At the r2SCAN meta-GGA level, O vacancy with added F near the amorphous Al₂O₃/amorphous In₃GaZn₂O₈ interface (6.7 Å into the amorphous In3GaZn2O8 from interface 2) (remark: one site in one model; the defect moves or rebonds away from this site; a lower structure may be missing; includes a wider rearrangement of the stack; its depth differs with its charge; not checked against measurements) shows an E_bind of F (isolated-atom reference, positive = stable against loss of the atom), EF at the amorphous In₃GaZn₂O₈ VBM of 3.06 eV, a binding energy of F relative to a free F atom (positive if bound), Fermi level at midgap of amorphous In₃GaZn₂O₈ of 3.65 eV and an energy gain on capture of a free F atom (positive if bound), Fermi level at the a-In₃GaZn₂O₈ conduction band minimum of 4.24 eV.

At the r2SCAN+rVV10 level, one triplet O2 molecule in amorphous Ta2O5 (at one cell's lowest site, centred 2.51 Å from the nearest atom of the undisturbed glass, closest contact O to O 2.62 Å) (remark: not checked against measurements; a learned potential made the glass; the search can miss sites where the gas takes an electron or reacts) shows an incorporation energy relative to the isolated gas species (negative if bound) of -0.07 eV and a zero-point energy correction to the solution energy of 0.05 eV.

According to harmonic transition-state theory on RPBE//rev-vdW-DF2, the reaction Hf(Cp)* → Hf* + (Cp)* on Si-terminated HfSi(210) (axes b < c < a) (remark: a much lower path may exist) has a log₁₀ of the forward rate constant kf (s⁻¹) at 200 °C of -9.9, a log₁₀ of the forward rate constant kf (s⁻¹) at 300 °C of -5.8, a log₁₀ of the forward rate constant kf (s⁻¹) at 400 °C of -3.0 and a 300 °C reverse rate constant per site at unit coverages, log10(k/s⁻¹) of 9.1.

At the r2SCAN-D4/SMD//B3LYP-D4 with no outer waters level, the aqueous equilibrium [Ge(C2O4)2(OH)2]²⁻ + C2H2O4 ⇌ [Ge(C2O4)3]²⁻ + 2 H2O (ligand, in any protonation state: oxalate) (remark: not checked against measurements, and ωB97M-V/SMD's mean absolute error on binding constants is 9.3 log units) shows a decimal logarithm of the equilibrium constant K at 25 °C of 8.3.